Computed values

When Zr4InGe7 [Pmm2] (spin-orbit: if heavy) is calculated with r2SCAN meta-GGA, the phonon-limited resistivity at 300 K along the most conductive direction (r2SCAN, with any spin-orbit correction) is 21.53 μΩ cm, the resistivity along the most resistive direction divided by that along the least resistive (r²SCAN, any spin-orbit correction included) is 3.64, the electrical resistivity due to phonon scattering at 77 K in the Ziman approximation, using r2SCAN with any correction for spin-orbit interaction is 4.39 μΩ cm, the temperature coefficient of resistivity (TCR) due to electron-phonon scattering at 300 K is 0.368 % per K, the r2SCAN Drude scattering time τ of electrons at 300 K, including any SOC correction is 17.4 fs and the unscreened plasma frequency (r2SCAN, spin-orbit corrected where applicable) is 2.98 eV.

We ran r2SCAN meta-GGA on tetragonal Pd₅ZnP [P4/mmm, tetragonal] and found that its volume per atom is 14.7 A^3/atom.

When trigonal Ba₂MgCd₆ [P3̄m1, trigonal] is calculated with r2SCAN meta-GGA, the density is 6.25 g/cc, the ΔE vs. competing phases is 50 meV per atom, the cohesion energy is 1.62 eV/atom and the N(EF) is 0.71 per eV per atom.

When the (102) facet of tetragonal MgAl₂GeN₄ [I4̄2m, tetragonal] is calculated with r2SCAN meta-GGA, the valence band maximum below the vacuum level is 5.13 eV.

We ran r2SCAN meta-GGA on SrZrSi2O7 [P21/c] and found that its compression modulus is 108 GPa.

We ran r2SCAN meta-GGA on hexagonal Ca₅CuPb₃ [P6₃/mcm, hexagonal] and found that its volume per atom is 29.5 A^3/atom.

When orthorhombic Sr₃In₃Ga₂ [Cmcm, orthorhombic] is calculated with G0W0 from r²SCAN, the G0W0/r2SCAN relative band narrowing at EF is 0.00 %, the occupied band width W_occ (G0W0 starting from r²SCAN) is 8.79 eV and the quasiparticle residue ZF at the Fermi surface in G₀W₀ starting from r2SCAN is 0.707.

We ran HSE06 hybrid DFT on Sm2Ti2O7 [Fd-3m] (remark: 4f levels left out) and found that its computed Eg (direct) is 4.53 eV. When it is measured, the band gap is 3.5 eV.

We ran Boltzmann equation in r²SCAN+U on monoclinic NiCrO₄·H₂O [C2/c, monoclinic] and found that its κC/(κP + κC) at T = 300 K (r2SCAN+U phonon BTE) is 11.12 % and its mean fractional phonon linewidth ⟨Γ/ω⟩ at T = 300 K from r²SCAN+U is 2.8 %.

When tetragonal Rb₃PtO₄ [I4/mmm, tetragonal] is calculated with r2SCAN meta-GGA, the total magnetic moment per atom is 0.00 μB per atom.

We ran ensemble Monte Carlo (on r²SCAN's valleys corrected by HSE06) on monoclinic RuAsTe [P2₁/c, monoclinic] and found that its v_drift (electrons, F = 100 kV/cm) is 0.60 10⁷ cm/s.

When tetragonal Zr₃Si₂ [P4/mbm, tetragonal] is calculated with r²SCAN, for the best-conducting or the mean polarisation (remark: above a zero of ε1 at 1.21 eV that is too damped to count), the lowest plasmon resonance energy (max-conductivity or avg. polarization) is 17.92 eV.

We ran linear response in r²SCAN on ScCo2Si2 [I4/mmm] and found that its λ is 0.20.

When monoclinic Ni₅Cu₆ [C2/m, monoclinic] is calculated with r2SCAN meta-GGA (remark: the magnetic order is undecided), the total magnetic moment per atom is 0.17 μB per atom.

When rhombohedral Y₂CH [R3̄m, rhombohedral] is calculated with r2SCAN meta-GGA, the highest magnetic moment on any atom is 0.06 Bohr magnetons, the saturation magnetisation μ_0M_s is 0.08 T and the absolute value of the spin polarization at EF is 22 %.

We ran r2SCAN meta-GGA on HfMnGe [P-62m] and found that its enthalpy of formation is -0.64 eV/atom.

We ran DD-RSH-CAM with spin-orbit coupling on tetragonal Cd₄TeS₃ [I4̄2m, tetragonal] and found that its computed smallest vertical gap relative to the band gap Eg, both from DD-RSH-CAM is 0.00 eV.

When cubic PoO₂ [Fm3̄m, cubic] is calculated with r²SCAN with the gap of HSE06, with independent particles, the imaginary refractive index k of the film at 193 nm is 1.76 and the refractive index n of the film at 193 nm is 2.87.

When Sr3Rh2 [R-3] is calculated with r2SCAN meta-GGA (remark: the magnetic order is undecided), the total magnetic moment per atom is 0.08 μB per atom.

When Gd3GaS6 [Cmc21] is calculated with HSE06, on the structure from r²SCAN, of the electrons alone, at long wavelengths, the Δn is 0.058 and the RI is 2.395.

We ran Boltzmann equation in r²SCAN, with Zn's mass set to 36.6 on ZnAl₂O₄ spinel [Fd3̄m, cubic] (temperature: 300, mass of: Zn, mass: 36.6) and found that its r2SCAN Boltzmann-transport lattice thermal conductivity κ_lat at 300 K, averaged over x, y and z, with the mass of one element artificially changed is 34.86 W/mK, its lattice thermal conductivity along the most conductive direction at 300 K (BTE, r2SCAN, atomic mass of one element changed) is 34.86 W/mK, its lattice thermal conductivity along the least conductive direction at 300 K (BTE, r2SCAN, one element's atomic mass modified) is 34.86 W/mK, its κL,max/κL,min at 300 K (r²SCAN, BTE, mass of one element modified) is 1.00, its κ_lat (avg., isotopically pure, 300 K, r2SCAN-BTE, mass of one element modified) is 35.42 W/mK and its mean fractional linewidth ⟨Γ/ω⟩ at T = 300 K from the phonon BTE (r2SCAN, one element assigned a different mass) is 0.80 %.

We ran r2SCAN meta-GGA on orthorhombic Y₂Ge [Pnma, orthorhombic] and found that its enthalpy of formation is -0.76 eV/atom.

When NdBi3O4Cl4 [Pmm2] is calculated with r²SCAN+rVV10, the phonon mean free path at 50% cumulative lattice thermal conductivity at 300 K (BTE, r2SCAN) is 17.5 nm and the r2SCAN four-phonon scattering fraction for heat-carrying modes at 300 K is 7.5 %.

We ran r2SCAN meta-GGA on the (10-14) surface of YHfN2 [R-3m] and found that its work function Φ is 1.61 eV.

We ran r²SCAN, from the optical spectrum on tetragonal Ti₄MoN₄ [I4/m, tetragonal] and found that its plasma frequency of the Drude term is 3.66 eV.

We ran isotropic Eliashberg theory in r²SCAN on tetragonal CaMg₄Cd₂ [P4₂/mnm, tetragonal] and found that its isotropic Eliashberg Tc is 0.3 K.

When Al2Mo3O12 [Pbcn] is calculated with r²SCAN+U, the density is 3.42 g/cc and the ΔE vs. competing phases is -25 meV per atom.

We ran the Bethe-Salpeter equation (on r²SCAN's bands, from G0W0's gap) on monoclinic Ta₂O₃(TeO₃)₂ [P2₁/c, monoclinic] and found that its computed E_opt (lowest bright exciton, QP gap from G0W0) is 4.63 eV.

When orthorhombic Ca₂InN [Cmcm, orthorhombic] is calculated with r²SCAN+rVV10, the enthalpy of formation is -0.87 eV/atom.

When orthorhombic TbDy₂Pd [Pnma, orthorhombic] is calculated with r2SCAN meta-GGA (remark: 4f moments left out), the total magnetic moment per atom is 0.14 μB per atom.

When orthorhombic Mg₃TeSe₂ [Immm, orthorhombic] is calculated with r²SCAN+rVV10, the enthalpy of formation is -1.28 eV/atom.

When the (011) facet of monoclinic P₂Se₅ [P2₁/c, monoclinic] is calculated with r²SCAN+rVV10, the surface formation energy is 0.17 J m-2.